Simulation summary

CaNiGa (P4/nmm)
functional: r2SCAN
remark: metallic, and in good metals electrons carry most of the heat
bulk over shear modulus: 1.85
longitudinal sound speed: 4.40 km/s
transverse sound speed: 2.46 km/s
mean sound speed: 2.74 km/s
Debye temperature: 301 K
minimum lattice thermal conductivity: 0.71 W/(m K)

VSbS3 (Pnma)
functional: r2SCAN+rVV10
quadrupole coupling size (Sb): 315 MHz
highest NQR line (Sb): 93.2 MHz

HfAu2Zn (P4/mmm)
functional: r2SCAN
colour CIELAB (L*): 77
colour CIELAB (a*): 10
colour CIELAB (b*): 9
colour CIELAB (C*): 13

Al4Y3LaO12 (R32)
functional: r2SCAN
field gradient Vzz (La): 10.3 ×10²¹ V/m²
field gradient's asymmetry (La): 0.00
quadrupole coupling size (La): 51.5 MHz
highest NQR line (La): 11.0 MHz